Relaxed structures from a DFT study of Li on Hf's site in HfZrO4 (P-1)

They can include metastable forms and reference structures, such as a clean host or a free molecule. Learned potentials proposed many of the starting structures, and made any amorphous part.

A periodic cell (Hf23LiO96Zr24, charge +1), relaxed in r2SCAN with forces of up to 0.20 eV/Å left:
144
Lattice="4.2063 -10.4216 -5.2528 -4.2767 -10.3946 5.2606 -6.9153 -0.0147 -10.4522" pbc="T T T"
Zr -3.594 -10.614 -14.177
O -2.568 -9.14 -12.889
O -4.348 -11.317 -12.241
O -4.404 -6.128 -12.247
Zr -0.998 -10.179 -11.977
Hf -3.148 -7.6 -11.564
Hf -3.186 -12.802 -11.543
O -4.876 -8.692 -11.25
O -4.887 -13.892 -11.247
O -6.855 -16.837 -10.566
O -1.596 -11.664 -10.583
O -6.729 -11.706 -10.537
O -6.719 -6.503 -10.531
O -6.686 -1.338 -10.547
O -2.05 -9.133 -10.319
O -3.894 -12.188 -9.614
O -3.901 -6.944 -9.65
Hf -5.643 -13.229 -9.357
Hf -5.592 -8.041 -9.393
Hf -0.492 -8.027 -9.373
Hf -5.597 -2.822 -9.352
Li -6.411 -18.32 -9.183
Zr -7.885 -15.848 -8.905
Zr -7.874 -10.641 -8.893
Zr -2.7 -10.641 -8.929
Zr -7.844 -5.429 -8.895
Zr -2.706 -5.44 -8.93
Zr -2.639 -15.675 -8.817
O -4.49 -14.857 -8.737
O -4.429 -9.553 -8.651
O 0.676 -9.537 -8.663
O -4.439 -4.332 -8.616
O -1.131 -11.797 -7.951
O -6.282 -11.749 -7.939
O -6.224 -6.575 -7.916
O -1.144 -6.574 -7.946
O -6.22 -1.357 -7.948
O -6.402 -16.91 -7.848
O -1.646 -14.279 -7.704
O -6.749 -14.235 -7.712
O -6.714 -9.062 -7.735
O -1.628 -9.067 -7.709
O -6.743 -3.861 -7.68
O -3.515 -16.606 -7.152
O -8.602 -11.293 -6.98
O -3.418 -11.286 -6.995
O 1.68 -11.312 -7.047
O -3.459 -6.088 -6.996
O -8.554 -6.166 -6.888
Zr -5.245 -15.466 -6.762
Zr -5.133 -10.213 -6.744
Zr -0.039 -10.19 -6.732
Zr -5.146 -4.953 -6.722
Hf -7.267 -7.635 -6.409
Hf -2.297 -18.028 -6.309
Hf -7.422 -12.804 -6.294
Hf -2.273 -12.803 -6.267
Hf -2.26 -7.596 -6.302
O -4.015 -19.108 -6.031
O -9.123 -13.888 -5.977
O -3.97 -13.935 -6.045
O 1.123 -8.674 -6.03
O -4.013 -8.633 -6.022
O -3.949 -3.443 -6.038
O -8.943 -8.766 -5.832
O -5.846 -16.906 -5.295
O -0.722 -16.906 -5.324
O -5.799 -11.72 -5.338
O -0.697 -11.694 -5.317
O -0.711 -6.48 -5.327
O -6.079 -6.488 -5.198
O -6.319 -14.36 -5.1
O -1.172 -14.344 -5.091
O -6.281 -9.147 -5.108
O -1.198 -9.131 -5.095
O -6.234 -3.881 -5.078
O -1.167 -3.912 -5.114
O -3.063 -17.333 -4.45
O -3 -1.696 -4.466
O -3.032 -12.16 -4.412
O 2.108 -12.155 -4.412
O -8.133 -12.15 -4.393
O -8.815 -8.33 -4.42
O 2.097 -6.964 -4.413
O -3.05 -6.912 -4.411
Hf -4.728 -13.281 -4.145
Hf 0.403 -13.238 -4.103
Hf -4.719 -8.026 -4.093
Hf 0.392 -8.03 -4.125
Hf -4.668 -2.775 -4.132
Zr -1.842 -15.851 -3.68
Zr -6.837 -10.697 -3.726
Zr -1.82 -10.641 -3.689
Zr -1.815 -5.416 -3.698
O -8.602 -9.47 -3.593
O 1.565 -14.764 -3.394
O -3.571 -14.748 -3.401
O -3.558 -9.525 -3.409
O 1.559 -9.543 -3.425
O -3.551 -4.306 -3.395
O -0.263 -16.977 -2.713
O -5.341 -11.788 -2.712
O -0.25 -11.778 -2.706
O -5.336 -6.55 -2.675
O -0.253 -6.56 -2.716
O -0.786 -19.463 -2.52
O -5.887 -14.254 -2.473
O -0.749 -14.271 -2.464
O -5.856 -9.057 -2.481
O -0.743 -9.06 -2.476
O -0.741 -3.831 -2.486
O -7.711 -11.238 -1.861
O -2.598 -16.511 -1.789
O -2.554 -11.291 -1.786
O -2.537 -6.093 -1.769
Zr -4.3 -15.388 -1.482
Zr 0.81 -15.413 -1.458
Zr -4.259 -10.18 -1.478
Zr 0.851 -10.197 -1.508
Zr -4.224 -5 -1.452
Zr 0.854 -4.983 -1.508
Hf -6.518 -12.758 -1.086
Hf -1.381 -12.8 -1.059
Hf -1.351 -7.6 -1.052
Hf -1.367 -2.392 -1.051
Hf -1.398 -18.007 -1.041
O -3.102 -13.876 -0.763
O -3.058 -3.478 -0.75
O -3.054 -8.703 -0.724
O -4.956 -11.666 -0.089
O -0.392 -19.608 0.034
O -5.404 -9.113 0.139
O -0.28 -9.134 0.138
O -0.301 -14.293 0.15
O -0.261 -3.938 0.152
O -2.18 -12.081 0.82
O -2.122 -6.913 0.842
Hf -3.868 -13.215 1.118
Hf -3.836 -8.002 1.141
Zr -6.084 -10.593 1.553
O -2.698 -14.695 1.845
O -2.594 -9.389 2.006
O -4.484 -11.725 2.545
Zr -3.495 -10.224 3.765

A periodic cell (Hf23LiO96Zr24, charge -2, atomic moments summing to 0.8 μB), relaxed in r2SCAN with forces of up to 0.17 eV/Å left:
144
Lattice="4.2063 -10.4216 -5.2528 -4.2767 -10.3946 5.2606 -6.9153 -0.0147 -10.4522" pbc="T T T"
Zr -3.559 -10.579 -14.194
O -2.619 -9.186 -12.85
O -4.368 -11.349 -12.267
O -4.386 -6.163 -12.276
Zr -0.96 -10.183 -12.024
Hf -3.171 -12.806 -11.559
Hf -3.123 -7.62 -11.58
O -4.866 -13.914 -11.239
O -4.874 -8.695 -11.245
O -6.831 -16.816 -10.602
O -6.723 -11.684 -10.552
O -1.596 -11.701 -10.591
O -6.717 -6.498 -10.558
O -6.653 -1.33 -10.56
O -2.028 -9.136 -10.32
O -3.91 -12.148 -9.655
O -3.897 -6.945 -9.657
Hf -5.612 -8.029 -9.359
Hf -0.475 -8.031 -9.378
Hf -5.606 -2.838 -9.36
Li -5.488 -18.266 -9.345
Hf -5.628 -13.238 -9.348
Zr -2.749 -15.871 -8.952
Zr -7.822 -15.899 -8.916
Zr -7.84 -10.632 -8.9
Zr -2.703 -10.642 -8.945
Zr -7.837 -5.444 -8.92
Zr -2.692 -5.45 -8.94
O 0.69 -9.556 -8.69
O -4.461 -14.733 -8.637
O -4.421 -9.528 -8.649
O -4.414 -4.335 -8.649
O -1.125 -11.768 -7.977
O -1.101 -6.576 -7.958
O -6.22 -1.374 -7.955
O -6.251 -11.759 -7.943
O -6.244 -6.558 -7.946
O -6.337 -16.914 -7.842
O -6.771 -14.239 -7.707
O -1.611 -14.245 -7.716
O -6.719 -9.064 -7.714
O -1.606 -9.058 -7.72
O -6.736 -3.858 -7.713
O -3.44 -16.481 -7.006
O -8.582 -11.332 -7.012
O -3.427 -11.294 -7.022
O 1.698 -11.295 -7.049
O -8.574 -6.111 -7.024
O -3.404 -6.09 -7.019
Zr -0.025 -10.19 -6.753
Zr -5.21 -15.434 -6.747
Zr -5.158 -10.185 -6.737
Zr -5.143 -4.989 -6.735
Hf -2.288 -18.004 -6.328
Hf -7.403 -12.803 -6.3
Hf -2.273 -12.809 -6.309
Hf -2.237 -7.6 -6.309
Hf -7.395 -7.578 -6.248
O -9.037 -8.754 -6.064
O 1.126 -8.658 -6.061
O -4.004 -19.083 -6.049
O -9.102 -13.907 -5.982
O -3.984 -13.875 -6.018
O -3.944 -8.683 -6.022
O -3.944 -3.473 -6.026
O -0.715 -16.901 -5.35
O -5.831 -16.907 -5.285
O -5.83 -11.701 -5.332
O -0.696 -11.691 -5.346
O -5.72 -6.486 -5.341
O -0.681 -6.481 -5.343
O -6.309 -14.352 -5.092
O -1.165 -14.34 -5.103
O -6.257 -9.141 -5.101
O -1.168 -9.14 -5.105
O -6.269 -3.931 -5.1
O -1.132 -3.93 -5.111
O -3.028 -17.362 -4.421
O -8.159 -12.142 -4.393
O -3.02 -12.15 -4.408
O 2.121 -12.141 -4.448
O -2.985 -6.955 -4.405
O 2.104 -6.959 -4.435
O -8.037 -6.905 -4.441
O -2.985 -1.749 -4.418
Hf -4.738 -13.235 -4.135
Hf 0.419 -13.222 -4.144
Hf -4.717 -8.014 -4.131
Hf 0.412 -8.028 -4.147
Hf -4.71 -2.817 -4.131
Zr -1.836 -15.847 -3.694
Zr -6.956 -10.629 -3.691
Zr -1.819 -10.638 -3.7
Zr -1.803 -5.426 -3.703
O -3.564 -14.736 -3.416
O 1.566 -14.735 -3.441
O -8.658 -9.512 -3.406
O -3.548 -9.535 -3.418
O 1.562 -9.546 -3.443
O -3.536 -4.332 -3.425
O -0.253 -16.973 -2.745
O -5.36 -11.767 -2.711
O -0.247 -11.778 -2.728
O -5.345 -6.562 -2.706
O -0.239 -6.569 -2.731
O -0.764 -19.456 -2.542
O -5.87 -14.253 -2.471
O -0.744 -14.263 -2.477
O -0.734 -9.06 -2.487
O -5.858 -9.049 -2.486
O -0.711 -3.851 -2.496
O -2.571 -16.494 -1.795
O -7.674 -11.285 -1.77
O -2.548 -11.286 -1.784
O -2.533 -6.078 -1.782
Zr -4.273 -15.391 -1.495
Zr 0.822 -15.397 -1.493
Zr -4.276 -10.189 -1.507
Zr 0.873 -10.188 -1.518
Zr -4.261 -4.972 -1.498
Zr 0.885 -4.989 -1.53
Hf -6.508 -12.787 -1.062
Hf -1.364 -12.793 -1.065
Hf -1.357 -7.596 -1.077
Hf -1.336 -2.38 -1.071
Hf -1.352 -18.02 -1.038
O -3.087 -13.867 -0.78
O -3.076 -8.678 -0.785
O -3.056 -3.457 -0.798
O -4.94 -11.68 -0.091
O -0.437 -19.619 0.012
O -0.285 -14.284 0.145
O -5.404 -9.127 0.12
O -0.28 -9.118 0.133
O -0.252 -3.928 0.123
O -2.145 -12.109 0.815
O -2.124 -6.933 0.811
Hf -3.835 -13.227 1.122
Hf -3.843 -8.011 1.107
Zr -6.062 -10.621 1.544
O -2.665 -14.718 1.829
O -2.643 -9.49 1.854
O -4.485 -11.756 2.528
Zr -3.417 -10.166 3.773

A periodic cell (Hf11LiO48Zr12, charge -1), relaxed in r2SCAN with forces of up to 0.17 eV/Å left:
72
Lattice="-6.0065 5.1987 -5.2178 -6.0416 -5.2094 -5.2139 -3.3502 0.0228 10.493" pbc="T T T"
O -8.591 -0.792 -7.105
Zr -10.316 0.252 -6.662
Hf -7.378 -2.381 -6.29
Hf -7.333 2.81 -6.282
O -9.062 1.749 -5.993
O -10.96 -1.24 -5.312
O -6.457 -3.974 -5.218
O -6.248 1.32 -5.078
O -11.372 1.297 -5.031
O -8.174 -1.71 -4.443
O -8.072 3.487 -4.396
Hf -9.849 -2.826 -4.131
Hf -9.779 2.407 -4.089
Zr -6.881 -0.259 -3.693
Zr -12.082 -0.219 -3.651
O -8.618 0.89 -3.393
O -10.482 -1.372 -2.707
O -5.28 3.896 -2.722
O -5.394 -1.287 -2.625
O -10.952 1.341 -2.459
O -5.806 1.404 -2.491
O -5.847 -3.928 -2.395
O -7.693 -0.939 -1.787
O -2.487 -0.84 -1.762
O -7.654 4.318 -1.768
O -12.766 -0.853 -1.735
Zr -9.34 0.207 -1.51
Zr -4.276 0.182 -1.518
Zr -14.531 0.265 -1.435
Hf -6.44 -2.394 -1.086
Hf -6.466 2.834 -1.081
O -3.123 1.811 -0.867
O -8.196 -3.468 -0.79
O -8.159 1.747 -0.778
O -10.018 -1.299 -0.085
O -4.882 -1.278 -0.06
O -10.409 1.222 0.11
O -5.387 1.266 0.142
O -7.208 3.443 0.845
O -7.204 -1.752 0.853
O -12.357 -1.676 0.861
Hf -8.933 -2.82 1.096
Hf -8.925 2.383 1.138
Zr -11.083 -0.204 1.546
Zr -0.856 -0.138 1.507
Zr -6.018 -0.229 1.58
O -12.536 1.427 1.657
O -7.836 -4.387 1.771
O -7.752 0.853 1.831
O -2.647 0.893 1.807
O -9.573 -1.362 2.529
O -4.434 -1.367 2.548
O -9.541 3.844 2.574
O -10.134 -3.844 2.703
O -10.016 1.364 2.79
O -4.946 1.358 2.757
O -6.7 -0.842 3.587
Zr -3.373 0.217 3.738
Zr -8.464 0.236 3.792
Hf -5.635 -2.505 4.187
Hf -5.566 2.837 4.164
O -7.353 -3.428 4.268
O -7.29 1.793 4.463
O -9.251 -1.172 5.114
O -4.133 -1.265 5.211
O -9.088 3.944 5.188
O -4.486 1.29 5.359
Li -8.175 -2.669 6.284
O -6.145 -2.416 6.347
Hf -8.031 2.43 6.37
Zr -5.092 -0.179 6.856
O -6.901 0.774 6.969

A periodic cell (Hf11LiO48Zr12, charge -1), relaxed in r2SCAN with forces of up to 0.34 eV/Å left:
72
Lattice="-6.0065 5.1987 -5.2178 -6.0416 -5.2094 -5.2139 -3.3502 0.0228 10.493" pbc="T T T"
O -10.687 1.116 -8.456
O -8.54 -0.808 -7.133
Zr -10.238 0.157 -6.591
Hf -7.345 -2.437 -6.278
Hf -7.326 2.818 -6.298
O -9.044 1.721 -6.027
O -6.516 -4.018 -5.252
O -10.94 -1.296 -5.28
O -6.221 1.312 -5.085
O -11.342 1.282 -5.028
O -8.163 -1.706 -4.443
O -8.062 3.466 -4.415
Hf -9.819 -2.846 -4.12
Hf -9.784 2.394 -4.08
Zr -6.863 -0.273 -3.697
Zr -12.046 -0.234 -3.636
O -8.609 0.883 -3.402
O -10.456 -1.375 -2.693
O -5.284 3.808 -2.675
O -5.39 -1.316 -2.616
O -5.822 1.347 -2.488
O -5.901 -3.989 -2.36
O -10.922 1.348 -2.44
O -12.775 -0.917 -1.77
O -7.704 -0.932 -1.798
O -2.474 -0.852 -1.769
O -7.614 4.282 -1.819
Zr -9.357 0.232 -1.508
Zr -4.233 0.193 -1.527
Zr -14.498 0.288 -1.411
Hf -6.451 2.799 -1.079
Hf -6.432 -2.296 -1.038
O -8.094 -3.516 -0.78
O -8.157 1.714 -0.767
O -3.112 1.816 -0.848
O -9.987 -1.309 -0.09
O -4.86 -1.271 -0.047
O -5.369 1.262 0.138
O -10.477 1.24 0.184
O -7.217 -1.697 0.811
O -12.349 -1.633 0.838
O -7.196 3.47 0.822
Hf -8.898 -2.867 1.089
Hf -8.909 2.413 1.125
Zr -10.973 -0.297 1.538
Zr -0.818 -0.211 1.455
Zr -6.007 -0.209 1.574
O -7.738 -4.32 1.846
O -2.6 0.874 1.792
O -7.746 0.9 1.856
O -9.522 -1.352 2.491
O -4.435 -1.352 2.533
O -9.543 3.835 2.554
O -10.035 -3.797 2.715
O -10.085 1.338 2.778
O -4.917 1.349 2.752
O -6.762 -0.89 3.469
Zr -3.302 0.196 3.712
Zr -8.462 0.251 3.787
Hf -5.632 -2.397 4.249
Hf -5.547 2.823 4.159
O -7.241 -3.551 4.484
O -7.235 1.734 4.493
O -3.914 -1.287 5.128
O -9.232 -1.188 5.094
O -9.063 3.925 5.173
O -4.431 1.275 5.338
O -6.203 -1.724 6.081
Li -7.964 -2.407 6.156
Hf -8.012 2.41 6.384
Zr -5.116 -0.24 6.766
O -6.839 0.905 7.065

A periodic cell (Hf11LiO48Zr12, charge +1), relaxed in HSE06 with forces of up to 0.17 eV/Å left:
72
Lattice="-6.0065 5.1987 -5.2178 -6.0416 -5.2094 -5.2139 -3.3502 0.0228 10.493" pbc="T T T"
O -8.576 -0.824 -7.134
Zr -10.31 0.239 -6.716
Hf -7.385 -2.343 -6.288
Hf -7.327 2.813 -6.306
O -9.042 1.715 -6.03
O -10.95 -1.238 -5.335
O -6.349 -3.975 -5.215
O -11.341 1.293 -5.053
O -6.227 1.32 -5.094
O -8.157 -1.681 -4.457
O -8.091 3.564 -4.488
Hf -9.836 -2.803 -4.143
Hf -9.748 2.407 -4.147
Li -5.433 -2.683 -3.971
Zr -6.884 -0.212 -3.701
Zr -12.056 -0.187 -3.642
O -8.566 0.946 -3.367
O -10.503 -1.328 -2.722
O -5.309 3.9 -2.73
O -5.419 -1.262 -2.643
O -10.883 1.36 -2.481
O -5.765 1.395 -2.488
O -5.854 -3.909 -2.415
O -2.549 -0.971 -1.969
O -7.716 -0.946 -1.821
O -7.686 4.282 -1.831
O -12.777 -0.839 -1.732
Zr -4.256 0.176 -1.55
Zr -9.304 0.222 -1.507
Zr -14.546 0.202 -1.413
Hf -6.411 -2.362 -1.084
Hf -6.452 2.847 -1.086
O -3.068 1.732 -0.839
O -8.095 -3.531 -0.696
O -8.159 1.746 -0.731
O -9.978 -1.257 -0.089
O -4.857 -1.247 -0.081
O -5.382 1.288 0.146
O -10.45 1.287 0.153
O -7.181 -1.654 0.813
O -7.253 3.585 0.813
O -12.287 -1.735 0.855
Hf -8.851 -2.775 1.113
Hf -8.884 2.387 1.161
Zr -11.022 -0.26 1.527
Zr -0.848 -0.146 1.507
Zr -5.996 -0.179 1.56
O -12.782 0.952 1.648
O -7.702 0.9 1.878
O -2.579 0.964 1.866
O -7.655 -4.141 2.06
O -9.534 -1.339 2.541
O -4.408 -1.33 2.536
O -9.498 3.929 2.587
O -10.074 -3.828 2.731
O -10.016 1.374 2.768
O -4.9 1.357 2.761
O -6.738 -0.938 3.555
Zr -3.292 0.284 3.712
Zr -8.456 0.235 3.802
Hf -5.439 -2.402 4.053
Hf -5.554 2.848 4.162
O -7.26 1.759 4.458
O -7.095 -3.544 4.709
O -9.242 -1.167 5.13
O -9.072 3.941 5.183
O -4.261 -1.265 5.276
O -4.392 1.329 5.35
O -6.995 -3.133 6.066
Hf -8.006 2.434 6.361
Zr -5.033 -0.015 6.87
O -6.861 0.802 6.973

A periodic cell (Hf11LiO48Zr12, charge -1), relaxed in HSE06 with forces of up to 0.13 eV/Å left:
72
Lattice="-6.0065 5.1987 -5.2178 -6.0416 -5.2094 -5.2139 -3.3502 0.0228 10.493" pbc="T T T"
O -8.633 -0.756 -7.179
Zr -10.355 0.182 -6.604
Hf -7.385 -2.378 -6.316
Hf -7.375 2.812 -6.282
O -9.104 1.731 -6.039
O -10.966 -1.262 -5.285
O -6.409 -3.982 -5.236
O -6.262 1.288 -5.088
O -11.371 1.279 -4.981
O -8.198 -1.657 -4.491
O -8.088 3.512 -4.414
Hf -9.836 -2.83 -4.116
Hf -9.783 2.402 -4.076
Zr -6.889 -0.28 -3.702
Zr -12.074 -0.202 -3.579
O -8.599 0.905 -3.369
O -10.515 -1.353 -2.7
O -5.286 3.872 -2.71
O -5.4 -1.274 -2.63
O -5.826 1.374 -2.477
O -5.808 -3.962 -2.359
O -10.909 1.343 -2.396
O -7.748 -1.011 -1.86
O -12.855 -0.965 -1.774
O -2.518 -0.862 -1.789
O -7.646 4.277 -1.838
Zr -9.332 0.221 -1.496
Zr -4.265 0.197 -1.516
Zr -14.586 0.218 -1.403
Hf -6.433 -2.386 -1.086
Hf -6.467 2.823 -1.074
O -3.107 1.788 -0.818
O -8.119 -3.57 -0.673
O -8.113 1.68 -0.726
O -13.041 1.364 -0.352
O -10.052 -1.271 -0.099
O -4.896 -1.282 -0.059
O -10.399 1.281 0.176
O -5.372 1.264 0.159
O -12.328 -1.779 0.837
O -7.264 -1.649 0.758
O -7.236 3.564 0.813
O -12.968 0.941 1.029
Hf -8.929 -2.812 1.136
Hf -8.893 2.399 1.159
Zr -11.159 -0.222 1.462
Zr -0.81 -0.135 1.507
Zr -6.038 -0.245 1.565
O -7.705 0.925 1.897
O -2.554 0.953 1.851
O -7.657 -4.13 2.094
O -9.623 -1.32 2.497
O -4.456 -1.335 2.543
O -9.557 3.895 2.569
O -10.058 -3.817 2.744
O -4.903 1.326 2.767
O -10.07 1.369 2.775
O -6.849 -1.025 3.406
Zr -3.3 0.227 3.725
Zr -8.514 0.214 3.764
Hf -5.585 2.789 4.163
Hf -5.544 -2.341 4.268
O -7.265 1.655 4.502
O -3.935 -1.279 5.12
O -9.253 -1.195 5.098
O -9.105 3.923 5.186
O -4.437 1.27 5.365
O -6.266 -1.614 6.01
Li -7.979 -2.48 6.409
Hf -8.04 2.39 6.378
Zr -5.163 -0.207 6.782
O -6.861 0.907 7.111

A periodic cell (Hf11LiO48Zr12, charge -2, net moment 1 μB), relaxed in HSE06 with forces of up to 0.12 eV/Å left:
72
Lattice="-6.0065 5.1987 -5.2178 -6.0416 -5.2094 -5.2139 -3.3502 0.0228 10.493" pbc="T T T"
O -8.557 -0.889 -7.054
Zr -10.296 0.215 -6.685
Hf -7.347 -2.414 -6.268
Hf -7.339 2.836 -6.288
O -9.066 1.727 -6.04
O -10.948 -1.268 -5.308
O -6.429 -4.004 -5.188
O -6.245 1.31 -5.079
O -11.351 1.276 -5.028
O -8.152 -1.731 -4.403
O -8.078 3.492 -4.413
Hf -9.842 -2.84 -4.121
Hf -9.79 2.398 -4.086
Zr -6.881 -0.279 -3.693
Zr -12.057 -0.219 -3.643
O -8.608 0.886 -3.39
O -10.487 -1.362 -2.7
O -5.291 3.877 -2.719
O -5.394 -1.284 -2.636
O -5.821 1.377 -2.483
O -10.919 1.332 -2.441
O -5.904 -3.982 -2.345
O -12.805 -0.91 -1.784
O -7.715 -0.943 -1.809
O -2.513 -0.855 -1.788
O -7.662 4.279 -1.807
Zr -9.355 0.224 -1.503
Zr -4.261 0.195 -1.526
Hf -6.441 -2.397 -1.102
Hf -6.466 2.825 -1.076
O -8.194 -3.5 -0.768
O -8.159 1.703 -0.76
O -3.099 1.758 -0.801
O -10.036 -1.284 -0.088
O -4.887 -1.281 -0.074
O -5.387 1.252 0.14
O -10.467 1.255 0.178
O -7.224 -1.719 0.805
O -12.376 -1.644 0.833
O -7.197 3.477 0.827
Hf -8.93 -2.836 1.107
Hf -8.925 2.402 1.13
Zr -0.841 -0.137 1.514
Zr -11.093 -0.253 1.575
Zr -6.043 -0.236 1.552
O -7.753 -4.323 1.837
O -2.625 0.879 1.823
O -7.746 0.895 1.855
O -12.835 0.997 1.883
O -9.561 -1.328 2.507
O -4.47 -1.346 2.524
O -9.574 3.854 2.55
O -10.044 -3.806 2.745
O -4.935 1.343 2.757
O -10.07 1.352 2.79
O -6.792 -0.885 3.441
Zr -3.34 0.208 3.723
Zr -8.507 -4.91 3.796
Zr -8.492 0.236 3.776
Hf -5.65 -2.39 4.239
Hf -5.572 2.829 4.157
O -7.262 -3.541 4.433
O -7.272 1.728 4.489
O -3.936 -1.267 5.132
O -9.249 -1.159 5.105
O -9.092 3.95 5.17
O -4.48 1.278 5.359
O -6.247 -1.657 6.045
Li -7.896 -2.584 6.323
Hf -8.041 2.415 6.378
Zr -5.144 -0.225 6.775
O -6.848 0.923 7.089

A periodic cell (Hf11LiO48Zr12, charge -3), relaxed in HSE06 with forces of up to 0.17 eV/Å left:
72
Lattice="-6.0065 5.1987 -5.2178 -6.0416 -5.2094 -5.2139 -3.3502 0.0228 10.493" pbc="T T T"
O -8.538 -0.899 -6.997
Zr -10.244 0.262 -6.779
Hf -7.317 -2.411 -6.269
Hf -7.326 2.838 -6.279
O -9.047 1.747 -5.986
O -10.942 -1.256 -5.322
O -6.402 -4.01 -5.193
O -6.25 1.299 -5.074
O -11.353 1.297 -5.034
O -8.127 -1.75 -4.383
O -8.062 3.498 -4.395
Hf -9.839 -2.827 -4.131
Hf -9.777 2.389 -4.08
Zr -6.869 -0.286 -3.678
Zr -12.048 -0.21 -3.669
O -8.596 0.878 -3.381
O -10.48 -1.355 -2.713
O -5.317 3.843 -2.721
O -5.39 -1.293 -2.61
O -10.913 1.33 -2.453
O -5.816 1.358 -2.476
O -5.949 -3.968 -2.343
O -12.782 -0.881 -1.772
O -7.707 -0.926 -1.785
O -2.504 -0.857 -1.784
O -7.659 4.298 -1.787
Zr -9.361 0.222 -1.492
Zr -4.255 0.192 -1.518
Zr -14.501 0.287 -1.44
Hf -6.445 -2.403 -1.086
Hf -6.449 2.837 -1.079
O -8.221 -3.463 -0.779
O -8.161 1.716 -0.764
O -3.085 1.759 -0.809
O -10.048 -1.273 -0.101
O -4.88 -1.271 -0.058
O -5.382 1.256 0.135
O -10.477 1.273 0.171
O -12.337 -1.754 0.849
O -7.219 -1.727 0.829
O -7.181 3.46 0.838
Hf -8.96 -2.805 1.114
Hf -8.927 2.399 1.129
Zr -0.824 -0.132 1.518
Zr -11.226 -0.19 1.6
Zr -6.031 -0.229 1.559
O -7.778 -4.348 1.787
O -7.746 0.882 1.833
O -2.63 0.871 1.81
O -12.882 0.829 1.886
O -9.571 -1.324 2.521
O -4.464 -1.347 2.537
O -9.563 3.864 2.551
O -10.051 -3.81 2.741
O -4.932 1.349 2.748
O -10.053 1.372 2.796
O -6.771 -0.847 3.451
Zr -3.336 0.218 3.722
Zr -8.51 0.226 3.758
Hf -5.64 -2.382 4.223
Hf -5.571 2.825 4.156
O -7.277 -3.486 4.337
O -7.294 1.738 4.46
O -3.915 -1.254 5.138
O -9.23 -1.162 5.119
O -9.075 3.947 5.167
O -4.49 1.272 5.355
O -6.221 -1.684 6.045
Li -7.837 -2.727 6.327
Hf -8.037 2.403 6.374
Zr -5.136 -0.234 6.77
O -6.865 0.88 7.076

A periodic cell (Hf11LiO48Zr12, charge -2, net moment 1 μB), relaxed in HSE06 with forces of up to 0.27 eV/Å left:
72
Lattice="-6.0065 5.1987 -5.2178 -6.0416 -5.2094 -5.2139 -3.3502 0.0228 10.493" pbc="T T T"
O -8.542 -0.905 -7.006
Zr -10.252 0.251 -6.781
Hf -7.313 -2.409 -6.272
Hf -7.352 2.804 -6.277
O -9.058 1.731 -5.983
O -10.939 -1.264 -5.322
O -6.299 -4.011 -5.217
O -6.259 1.286 -5.072
O -11.357 1.288 -5.025
O -8.122 -1.747 -4.394
O -8.072 3.502 -4.402
Hf -9.835 -2.817 -4.135
Hf -9.774 2.386 -4.084
Li -4.533 -2.658 -3.909
Zr -6.869 -0.289 -3.679
Zr -12.038 -0.21 -3.658
O -8.605 0.874 -3.371
O -10.493 -1.335 -2.709
O -5.321 3.848 -2.728
O -5.386 -1.296 -2.607
O -5.815 1.359 -2.468
O -5.938 -3.957 -2.353
O -10.926 1.356 -2.432
O -12.808 -0.878 -1.757
O -7.711 -0.937 -1.786
O -2.518 -0.887 -1.812
O -7.653 4.301 -1.802
Zr -14.615 0.173 -1.479
Zr -9.354 0.215 -1.484
Zr -4.257 0.193 -1.509
Hf -6.439 -2.399 -1.072
Hf -6.451 2.841 -1.079
O -8.158 1.717 -0.755
O -3.059 1.733 -0.799
O -8.193 -3.483 -0.734
O -10.052 -1.272 -0.095
O -4.881 -1.27 -0.053
O -5.376 1.266 0.136
O -10.475 1.285 0.169
O -7.227 -1.712 0.832
O -7.201 3.501 0.836
O -12.345 -1.757 0.855
Hf -8.973 -2.794 1.124
Hf -8.912 2.379 1.132
Zr -0.82 -0.134 1.518
Zr -11.234 -0.188 1.598
Zr -6.029 -0.221 1.551
O -7.735 0.89 1.841
O -2.6 0.897 1.819
O -7.74 -4.277 1.897
O -12.884 0.841 1.87
O -9.571 -1.334 2.533
O -4.433 -1.328 2.535
O -9.575 3.863 2.536
O -10.084 -3.837 2.727
O -4.912 1.365 2.745
O -10.045 1.362 2.796
O -6.741 -0.845 3.444
Zr -3.312 0.249 3.715
Zr -8.499 0.213 3.77
O -7.27 -3.475 4.206
Hf -5.505 -2.305 4.198
Hf -5.581 2.826 4.166
O -7.295 1.731 4.465
O -9.221 -1.172 5.121
O -3.92 -1.242 5.132
O -9.101 3.912 5.161
O -4.489 1.271 5.354
O -6.264 -1.714 5.986
Hf -8.044 2.394 6.373
Zr -5.185 -0.247 6.749
O -6.88 0.866 7.071
